{"compound": "RaNiO(O2)", "space_group": "Cmc2_1", "method": "r2SCAN+U", "shear modulus [GPa]": 17, "Young's modulus [GPa]": 48}
{"compound": "SrMnO3", "space_group": "Pm-3m", "method": "r2SCAN+U", "calculated Kane energy of the transition across the least direct gap [eV]": 0.00, "calculated height of the onset of absorption above the band gap [eV]": 0.46, "birefringence at 589 nm": 0.007, "refractive index at 589 nm": 2.90}
{"compound": "chalcopyrite BeSiN2", "space_group": "I-42d", "system": "temperature: 300", "method": "r²SCAN", "lattice thermal conductivity along c at 300 K by the Boltzmann equation in r2SCAN [W/(m K)]": 204.60}
{"compound": "Ag-Cd compound AgCd3", "space_group": "P6_3/mmc", "system": "(0001) surface", "method": "r²SCAN", "surface energy [J/m2]": 0.66}